DFT results

Calculations on ScFe3O6 (C2/c) with the RPA on the spins' coupling (on r²SCAN+U's orbitals) yield a lead of parallel spins by the RPA of -229 meV per magnetic atom.
Calculations on SrCa3Cr4O8 (P4/mmm) with the RPA on the spins' coupling (on r²SCAN+U's orbitals) yield a lead of parallel spins by the RPA of -333 meV per magnetic atom.
With the RPA on the spins' coupling (on r²SCAN+U's orbitals), we obtain for Nb2Ni4O9 (Pbcn) a lead of parallel spins by the RPA of -16 meV per magnetic atom.
With the RPA on the spins' coupling (on r²SCAN+U's orbitals), we obtain for Mo3Ni2Cl14 (P-1) a lead of parallel spins by the RPA of -107 meV per magnetic atom.